| Formula | Space group | Method | Work function [eV] |
|---|---|---|---|
| In3BiTe2(001) slab | #139 | DFT-r2SCAN | 4.3 |
| In2SrAs2(10-10) slab | #194 | r²SCAN+rVV10 | 3.4 |